Simulation summary

| crystal | space group | theory | bulk modulus B [GPa] |
|---|---|---|---|
| Mn3CrAs4 | P2/m | DFT (r2SCAN) | 64 |
| AgPd2Y3 | P4/mmm | DFT (r2SCAN) | 87 |
| Sc2Y3Sb3 | P6_3/mcm | r²SCAN+rVV10 | 74 |
| PdRh3Ge4 | Pm | DFT (r2SCAN) | 166 |